Simulation summary

## GaN (wurtzite), In content 16.7% of cation sites, (0001) layer biaxially strained by +2%, one quasi-random Ga$_{40}$In$_8$N$_{48}$ structure, one polar domain
DFT-LDA results
remark: not checked against measurements
piezoelectric constant e33: 1.15 C/m²
piezoelectric constant e31: -0.31 C/m²
piezoelectric constant e15: -0.25 C/m²
piezoelectric constant e31,f of a clamped film: -0.64 C/m²

## polar orthorhombic (Pca21) ZrO2, (011) film at -1% biaxial strain, single domain, axis 1 the long one and 3 along the polarization as counted from fluorite
GGA-PBEsol results
remark: not checked against measurements
piezoelectric constant e33: -1.59 C/m²
piezoelectric constant e31: -1.22 C/m²
piezoelectric constant e32: -1.69 C/m²
piezoelectric constant e15: -0.16 C/m²
piezoelectric constant e24: 0.83 C/m²

## wurtzite AlN co-doped with Ca (16.7% of cation sites) and Ta (8.33% of cation sites), cell and ions relaxed to zero stress, one Al$_{36}$Ca$_8$Ta$_4$N$_{48}$ SQS cell, single ferroelectric domain
r2SCAN+rVV10 results
remark: not checked against measurements
piezoelectric constant e33: 1.65 C/m²
piezoelectric constant e31: -0.54 C/m²
piezoelectric constant e15: -0.40 C/m²
piezoelectric constant e31,f of a clamped film: -1.29 C/m²

## AlN (wurtzite), Sc content 33.3% of cation sites, (0001) layer biaxially strained by 0%, one quasi-random Al$_{32}$Sc$_{16}$N$_{48}$ structure, one polar domain
r2SCAN+rVV10 results
remark: not checked against measurements
piezoelectric constant e33: 2.52 C/m²
piezoelectric constant e31: -0.75 C/m²
piezoelectric constant e15: -0.24 C/m²
piezoelectric constant e31,f of a clamped film: -2.38 C/m²

## polar orthorhombic (Pca21) HfO2 with La on 6.25% of the cation sites, Si on 3.12% of the cation sites and compensating vacancies on 1.56% of the O sites, stress-free, one quasi-random Hf29La2SiO63 cell, single domain, axis 1 the long one and 3 along the polarization as counted from fluorite
GGA-PBEsol results
remark: not checked against measurements; a more distorted form of the stress-free polar phase is lower
piezoelectric constant e33: -1.15 C/m²
piezoelectric constant e31: -1.21 C/m²
piezoelectric constant e32: -1.14 C/m²
piezoelectric constant e15: -0.09 C/m²
piezoelectric constant e24: 0.73 C/m²

## Pca21-phase Hf$_{0.5}$Zr$_{0.5}$O$_2$ with aluminum on 6.25% of its cation sites, 1.56% of its O sites vacant to compensate and a further 3.12% vacant without compensation, σ = 0, Hf$_{15}$Zr$_{15}$Al$_2$O$_{61}$ SQS (one configuration), monodomain, direction 1 = longest axis, direction 3 = +P defined from the fluorite structure
r2SCAN+rVV10 results
remark: not checked against measurements
piezoelectric constant e33: -1.55 C/m²
piezoelectric constant e31: -1.72 C/m²
piezoelectric constant e32: -1.24 C/m²
piezoelectric constant e15: -0.32 C/m²
piezoelectric constant e24: 0.81 C/m²

## wurtzite GaN co-doped with Zn (4.17% of cation sites) and Nb (2.08% of cation sites), cell and ions relaxed to zero stress, one Ga$_{45}$Zn$_2$NbN$_{48}$ SQS cell, single ferroelectric domain
r²SCAN results
remark: not checked against measurements
piezoelectric constant e33: 0.75 C/m²
piezoelectric constant e31: -0.40 C/m²
piezoelectric constant e15: -0.27 C/m²
piezoelectric constant e31,f of a clamped film: -0.59 C/m²

## wurtzite AlN with Mg on 12.5% of the cation sites and W on 4.17% of the cation sites, stress-free, one quasi-random Al40Mg6W2N48 cell, single domain
r²SCAN results
remark: not checked against measurements
piezoelectric constant e33: 1.78 C/m²
piezoelectric constant e31: -0.57 C/m²
piezoelectric constant e15: -0.26 C/m²
piezoelectric constant e31,f of a clamped film: -1.22 C/m²

## wurtzite AlN with Sc on 20.8% of the cation sites, stress-free, one quasi-random Al38Sc10N48 cell, single domain
r2SCAN+rVV10 results
piezoelectric constant e33: 2.06 C/m²
piezoelectric constant e31: -0.70 C/m²
piezoelectric constant e15: -0.29 C/m²
piezoelectric constant e31,f of a clamped film: -1.66 C/m²

## polar o-Hf$_{0.5}$Zr$_{0.5}$O$_2$ with 6.25% of the cations replaced by Gd and 1.56% of the O sites left vacant as compensation, (001) layer strained biaxially by -1%, random alloy modelled by a single Hf$_{15}$Zr$_{15}$Gd$_2$O$_{63}$ SQS, no domain walls, long axis as 1 and polarization direction as 3, fluorite taken as the nonpolar reference
r²SCAN results
remark: not checked against measurements
piezoelectric constant e33: -1.06 C/m²
piezoelectric constant e31: -1.13 C/m²
piezoelectric constant e32: -1.59 C/m²
piezoelectric constant e15: -0.13 C/m²
piezoelectric constant e24: 0.72 C/m²

## ZrO$_2$:Ce (Pca2₁, Ce on 6.25% of cation sites), (001) layer strained biaxially by +2%, random alloy modelled by a single Zr$_{30}$Ce$_2$O$_{64}$ SQS, no domain walls, long axis as 1 and polarization direction as 3, fluorite taken as the nonpolar reference
r2SCAN+rVV10 results
remark: not checked against measurements
piezoelectric constant e33: -2.37 C/m²
piezoelectric constant e31: -2.97 C/m²
piezoelectric constant e32: -2.23 C/m²
piezoelectric constant e15: -0.51 C/m²
piezoelectric constant e24: 0.57 C/m²

## wurtzite AlN with Ca on 8.33% of the cation sites and V on 4.17% of the cation sites, stress-free, one quasi-random Al42Ca4V2N48 cell, single domain
r2SCAN+rVV10 results
remark: not checked against measurements
piezoelectric constant e33: 1.58 C/m²
piezoelectric constant e31: -0.56 C/m²
piezoelectric constant e15: -0.31 C/m²
piezoelectric constant e31,f of a clamped film: -1.16 C/m²

## polar orthorhombic (Pca21) ZrO2 with N on 3.12% of the anion sites and compensating vacancies on 1.56% of the O sites, (001) film at -2% biaxial strain, Zr32O61N2 cell, single domain, axis 1 the long one and 3 along the polarization as counted from fluorite
r²SCAN results
remark: not checked against measurements; functionals disagree widely
piezoelectric constant e33: -0.40 C/m²

## polar orthorhombic (Pca21) HfO2 with Pb on 6.25% of the cation sites and compensating vacancies on 3.12% of the O sites, stress-free, one quasi-random Hf30Pb2O62 cell, single domain, axis 1 the long one and 3 along the polarization as counted from fluorite
r2SCAN+rVV10 results
remark: not checked against measurements
piezoelectric constant e33: -1.29 C/m²
piezoelectric constant e31: -1.64 C/m²
piezoelectric constant e32: -1.64 C/m²
piezoelectric constant e15: -0.24 C/m²
piezoelectric constant e24: 0.54 C/m²

## Hf-doped wurtzite GaN with Hf on 6.25% of cation sites and charge-compensating vacancies on 2.08% of cation sites, cell and ions relaxed to zero stress, one Ga$_{44}$Hf$_3$N$_{48}$ SQS cell, single ferroelectric domain
r2SCAN+rVV10 results
remark: not checked against measurements
piezoelectric constant e33: 0.93 C/m²
piezoelectric constant e31: -0.40 C/m²
piezoelectric constant e15: -0.30 C/m²
piezoelectric constant e31,f of a clamped film: -0.66 C/m²

## wurtzite AlN co-doped with Mg (16.7% of cation sites) and Ta (8.33% of cation sites), (0001) layer biaxially strained by +2%, one quasi-random Al$_{36}$Mg$_8$Ta$_4$N$_{48}$ structure, one polar domain
r²SCAN results
remark: not checked against measurements
piezoelectric constant e33: 2.29 C/m²
piezoelectric constant e31: -0.44 C/m²
piezoelectric constant e15: -0.13 C/m²
piezoelectric constant e31,f of a clamped film: -1.52 C/m²